Calculated properties

| compound | symmetry | functional | remark | formation energy referenced to the Ima2 phases of Ca2Al2O5 and Sr2Al2O5 [meV per atom] |
|---|---|---|---|---|
| Sr3CaAl4O10 | P1 | N12 | doubtful: it includes the strain energy of another functional's geometry | 3.348 |